First-principles data

DFT-r2SCAN gives Cd substituting for Al in Zr2InAl (P4/mmm) (1 in 8) a density of states N(E) averaged over approximately EF ± 0.4 eV of 0.634 states/eV per atom.
r2SCAN+rVV10 gives FePt4 (I4/m) an E_f of -0.2 eV atom⁻¹.